DFT results

* In₃Mg₂Pd₄ (space group P-3m1, #164), neutral magnesium-on-palladium antisite defect (8-fold site), supercell of 36 atoms: r2SCAN-L DOS near EF (about ±0.4 eV) 0.335 states/eV per atom